Calculated properties

compound & symmetry & theory & result \\
\hline
tetragonal CaSi$_{3}$ & I4/mmm, tetragonal & DFT (r2SCAN) & states at the Fermi level per eV per atom of its element (Ca 3d) 0.20; states at the Fermi level per eV per atom of its element (Si 3p) 0.24 \\
cubic Laves phase LaRu$_{2}$ & - & DFT (r2SCAN) & mean Bader basin volume (La) 19.4 Å³; mean Bader basin volume (Ru) 18.7 Å³ \\